Simulation summary

Formula & Symmetry & Functional & Remark & Calculated band gap [eV] & experiment \\
\hline
monoclinic ordered Hg$_{0.8}$Cd$_{0.2}$O & C2 & HSE06+D3 & - & 2.38 & - \\
orthorhombic TlCdBr$_3$ & Pnma & hybrid DFT (HSE06) & - & 3.58 & - \\
orthorhombic NaTaO$_3$ & Fddd & DFT (r2SCAN) & - & 4.78 & NaTaO3 (perovskite): band gap = 4.0 eV (approximate value) \\
tetragonal CsLiMnSe$_2$ & I-4m2 & r2SCAN+rVV10 & - & 2.38 & - \\
ilmenite-type MnGeO$_3$ & - & PBE+U & - & 2.06 & - \\
NbSeCl3 & P2/c & hybrid DFT (HSE06) & - & 1.81 & - \\
monoclinic RbAuF$_4$ & C2/m & DD-r2SCANH with spin-orbit coupling & - & 8.24 & - \\
tetragonal Na$_4$TiSe$_4$ & P-42$_1$c & HSEsol & - & 2.81 & - \\
monoclinic Li$_2$BaBeAs$_2$ & C2/m & hybrid DFT (HSE06) & - & 1.53 & - \\
rhombohedral Sr$_2$CdBr$_6$ & R-3m & HSE06+D3 & - & 3.80 & - \\
orthorhombic SrSm$_2$BeO$_5$ & Pmc2$_1$ & hybrid DFT (HSE06) & 4f levels left out & 5.58 & - \\
tetragonal RbBF$_4$ & I4$_1$/amd & hybrid DFT (HSE06) & - & 10.23 & - \\
orthorhombic LiAlSi & Pnma & LAK & - & 0.00 & - \\
SrBeP4O12 & C2 & hybrid DFT (HSE06) & - & 7.00 & - \\
MgPdF6 & P21/c & r2SCAN+rVV10 & - & 2.28 & - \\
rhombohedral CuTaMoO$_6$ & R3 & hybrid DFT (HSE06) & - & 1.53 & - \\